First-principles data

* YZrGe2 [Cmcm]: r2SCAN+rVV10 modulus of rigidity (G) 68 GPa, Young's modulus E 166 GPa
* caesium-I, (211) surface: r2SCAN+rVV10 work function φ 1.98 eV [observed: Cs (bcc, Im-3m): work function 1.95 eV (298 K)]
* Cd10Ga3O16 [R-3m], neutral vacancy on the O sublattice (V_O), O-rich: DFT (r2SCAN) defect formation enthalpy ΔHf 0.04 eV
* Zr2TiGeO8 [I-42m]: DFT (r2SCAN) atomic volume 10.4 Å3/atom